Calculated properties

| formula | symmetry | system | functional | refractive index at 589 nm on HSE06's bands | birefringence at 589 nm on HSE06's bands |
|---|---|---|---|---|---|
| CsBPO₄F | #198 | wavelength: 589 | DFT-HSE06 | 1.56 | 0.000 |